tungstic oxide (Pbca) by DFT (PBE) (remark: doubtful) -> calculated band gap 1.42 eV [observed: WO3 (P21/c): band gap 2.6 eV (bulk)]